Simulation summary

We ran PBEsol+DMFT on CsCl-type RhIn (Pm-3m) and found that its maximum dynamically screened moment of a d shell in the paramagnetic state is 0.093 Bohr magnetons, its instantaneous d-shell moment (maximum over sites) is 1.143 Bohr magnetons and its QP mass enhancement is 1.144.

When LiNbRhTl (F-43m, #216) is calculated with HSE06, the volumetric mass density is 10.68 g cm⁻³, the average nearest-neighbor distance is 2.739 angstrom, the lattice parameter a is 6.326 angstrom and the average distance from the Tl site to its 8 nearest neighbors is 2.739 angstrom.